When Pd2CuSn in I4/mmm (-1.5% biaxial strain parallel to (010)) is calculated with r2SCAN (remark: without LO-TO splitting), the highest optical phonon frequency at Γ is 193 cm⁻¹.
We ran PBEsol on Na4H2O2BrCl in Pm (remark: without LO-TO splitting) and found that its highest optical phonon frequency at Γ is 3623 cm⁻¹.
We ran r2SCAN on Ti2VMo2 in R-3m (remark: without LO-TO splitting) and found that its highest optical phonon frequency at Γ is 264 cm⁻¹.
When Au2Pt in Immm (lattice fixed to that of Rh2Pt) is calculated with HSE06 (remark: without LO-TO splitting), the highest optical phonon frequency at Γ is 207 cm⁻¹.
We ran PBEsol on PbZnO2 in Pnma (under 8 GPa pressure) (remark: without LO-TO splitting) and found that its highest optical phonon frequency at Γ is 523 cm⁻¹.
When AgAlSe2 in P42/m is calculated with PBEsol (remark: without LO-TO splitting), the highest optical phonon frequency at Γ is 427 cm⁻¹.
When BiNO2F6 in Cmmm (under 1.5 GPa pressure) is calculated with r²SCAN+D3(BJ) (remark: without LO-TO splitting), the highest optical phonon frequency at Γ is 2454 cm⁻¹.
We ran r²SCAN+rVV10 on Ti4S5Te3 in P3m1 (remark: without LO-TO splitting) and found that its highest optical phonon frequency at Γ is 370 cm⁻¹.